Simulation summary

According to DFT-HSE06, Rb2TcBr6 (Fm-3m, cubic) has a calculated least direct gap of 2.59 eV.

At the DFT-HSE06 level, NiP2TeO8 (P-1) shows a calculated least direct gap of 4.92 eV and a calculated band gap with spin-orbit coupling of 4.81 eV.